Computed values

a-InGaZnO4 obtained at a quenching rate of 270 K ps⁻¹, O atom (bonded to 2 In and 2 Ga at 1.88 to 2.55 Å), quenched structure 3, no defects by r2SCAN meta-GGA (remark: such values missed their lab check; a learned potential made the glass) => ¹⁷O quadrupole coupling C_Q (eQV_zz/h) 3.30 MHz, asymmetry parameter η of the electric field gradient tensor 0.44